ferroelectric orthorhombic hafnium dioxide, N atom occupying an O lattice site, 4a site, nearest neighbours 3 Hf + 1 O, d_avg = 2.21 Å / DFT-r2SCAN / N local moment for q = +4 (PAW sphere) 0.39 Bohr magnetons / N local moment for q = +2 (PAW sphere) 0.53 Bohr magnetons / N local moment for q = 0 (PAW sphere) 0.54 Bohr magnetons